First-principles data

When argon at a Σ = 17 (410)[001] symmetrical tilt boundary in an fcc copper bicrystal (solute swapped for a Cu atom 1.5 Å from the plane of the boundary, one per 0.79 nm² of boundary area) is calculated with r2SCAN meta-GGA (remark: this method missed its lab check; the solute relaxes over 1 Å off that site), the segregation energy from substitutional solution in bulk copper (negative when the solute is bound) is -1.64 eV.